compound; space group; method; remark; bulk modulus B0 [GPa]
Hf5Mn4Ru; P4/mmm, #123; DFT-LDA; doubtful; 184
AlCo2Cu; P4/mmm, #123; GGA-PBEsol; -; 189
BeCa3N2O; P4/mmm, #123; HISS; -; 103
CSe2; Pa-3; rev-vdW-DF2; -; 7
FeCo2Ga3; P4/mmm; PET-OMat-S (machine-learned potential); -; 174
AlAs7B6; R3, #146; GGA-PBEsol; -; 125
PdRb2SSe; Cm, #8; PET-MAD-S 1.6 (machine-learned potential); -; 33
CaSb2Zn; I4/mmm, #139; r2SCAN meta-GGA; -; 44
AgHfPd; I4mm, #107; r2SCAN meta-GGA; -; 154
Au8In; I4/mmm, #139; PET-OMat-S (machine-learned potential); -; 124
Pd3Rh; Pmmn, #59; r2SCAN meta-GGA; doubtful; 197
GeHfTa; I4/mmm, #139; HSE12s; -; 171